Computed values

CoIn3 (space group P42/mnm), (001) surface, ending in In over CoIn / r2SCAN meta-GGA / tensile surface stress averaged over directions 0.2 N/m
Co2CaAs2 (space group I4/mmm, tetragonal), (101) surface, terminated by half a plane of Ca over Co / r2SCAN meta-GGA / tensile surface stress averaged over directions 0.2 N/m
Y5Ga3 (space group C2/m), (021) surface, ending in Y over Y and Ga / r2SCAN meta-GGA / tensile surface stress averaged over directions 0.6 N/m
In2Cs3Br9 (space group P63/mmc, hexagonal), (0001) surface, terminated by Cs over 3 Br / r2SCAN+rVV10 / tensile surface stress averaged over directions 0.0 N/m
PtBaAs2 (space group Cmcm, orthorhombic), (001) surface, terminated by PtBaAs2 over PtBaAs2 / r2SCAN meta-GGA / tensile surface stress averaged over directions 0.9 N/m
AlV3 (space group Pm-3n, cubic), (100) surface, terminated by half a plane of V over V2Al / r2SCAN meta-GGA / tensile surface stress averaged over directions 1.4 N/m
BiAg2S3 (space group P-1, triclinic), (-111) surface, terminated by AgBi over 2 S / r2SCAN meta-GGA / tensile surface stress averaged over directions 0.3 N/m
BaRh2Si9 (space group C2/c), (010) surface, ending in half a plane of Si over Ba / r2SCAN meta-GGA / tensile surface stress averaged over directions 0.6 N/m
Mo6HgS8 Chevrel phase, (10-11) surface, terminated by half a plane of Hg over S / r2SCAN meta-GGA / tensile surface stress averaged over directions -0.4 N/m
BiInPd2Ti2 (space group I-42d, tetragonal), (001) surface, terminated by half a plane of Pd over Ti2InBi / r2SCAN meta-GGA / tensile surface stress averaged over directions 1.9 N/m
Cd2ZnS3 (space group Imm2), (100) surface, ending in Cd2ZnS3 over Cd2ZnS3 / r2SCAN meta-GGA / tensile surface stress averaged over directions 0.2 N/m
NiPt2Ge (space group Fmmm, orthorhombic), (111) surface, terminated by Pt over PtGe / r2SCAN meta-GGA / tensile surface stress averaged over directions 3.9 N/m
Ga5Y3 (space group Pnma, orthorhombic), (100) surface, terminated by Ga over Y / r2SCAN meta-GGA / tensile surface stress averaged over directions 1.1 N/m
ε-SnCu3 (space group Pmmn, orthorhombic), (100) surface, terminated by SnCu3 over SnCu3 / r2SCAN meta-GGA / tensile surface stress averaged over directions 3.4 N/m
NiIrO4 (space group Cmmm), (010) surface, ending in O over NiIrO2 / r2SCAN meta-GGA / tensile surface stress averaged over directions 1.9 N/m
NiAs-type manganese bismuth, (0001) surface, terminated by half a plane of Mn over Bi / r2SCAN meta-GGA / tensile surface stress averaged over directions 0.8 N/m
CrY2S4 (space group Pca21, orthorhombic), (100) surface, terminated by S over 2 S / r2SCAN meta-GGA / tensile surface stress averaged over directions 0.5 N/m
cubic FeKRb2F6, (100) surface, terminated by half a plane of Rb over F / r2SCAN+U / tensile surface stress averaged over directions -0.2 N/m
MoInO4 (space group P21/c, monoclinic), (001) surface, terminated by O over O and Mo / r2SCAN+U / tensile surface stress averaged over directions 0.3 N/m
alpha-iron, (211) surface, terminated by Fe over Fe / r2SCAN meta-GGA / tensile surface stress averaged over directions 2.1 N/m
Mn3Co4Ge (space group I4/mmm), (114) surface, ending in Mn3Co4Ge over Mn3Co4Ge / r2SCAN meta-GGA / tensile surface stress averaged over directions -0.7 N/m
LiSr2ReN4 (space group P21/m), (10-2) surface, ending in SrN (out of Sr2N) over Sr (out of Sr2N) and N / r2SCAN meta-GGA / tensile surface stress averaged over directions 0.1 N/m
InPd2Ca5 (space group I4/mcm, tetragonal), (110) surface, terminated by half a plane of Ca4Pd2 over Pd / r2SCAN meta-GGA / tensile surface stress averaged over directions 0.2 N/m
Zn2BaSb2 (space group Pnma, orthorhombic), (101) surface, terminated by Zn (out of BaZn) over Ba (out of BaZn) and Sb / r2SCAN+rVV10 / tensile surface stress averaged over directions 0.3 N/m
Nb2C (diniobium carbide) (space group Pbcn, orthorhombic), (010) surface, terminated by Nb2C over Nb2C / r2SCAN meta-GGA / tensile surface stress averaged over directions 1.8 N/m
ScGdS3 (space group Pnma, orthorhombic), (100) surface, terminated by 2 S over Gd / r2SCAN meta-GGA / tensile surface stress averaged over directions 0.6 N/m
Mn2Ba2As2O (space group C2/m, monoclinic), (111) surface, terminated by Mn over Ba / r2SCAN meta-GGA / tensile surface stress averaged over directions 0.6 N/m
Zn2BaSi2 (space group I4/mmm, tetragonal), (101) surface, terminated by half a plane of Ba over Zn / r2SCAN meta-GGA / tensile surface stress averaged over directions 1.4 N/m
Ca3Ge2As4 (space group P21/c), (10-1) surface, ending in Ge over Ge and CaAs2 / r2SCAN meta-GGA / tensile surface stress averaged over directions 0.6 N/m
La2RhSi3 (space group P6/mmm), (10-10) surface, ending in half a plane of La over 2 Si / r2SCAN meta-GGA / tensile surface stress averaged over directions 0.0 N/m
AgMg3Sr4 (space group P4/mmm, tetragonal), (104) surface, terminated by AgMg3Sr4 over AgMg3Sr4 / r2SCAN meta-GGA / tensile surface stress averaged over directions 0.1 N/m
CrLa3N5 (space group I4/mcm, tetragonal), (101) surface, terminated by half a plane of N over N and La / r2SCAN meta-GGA / tensile surface stress averaged over directions 0.6 N/m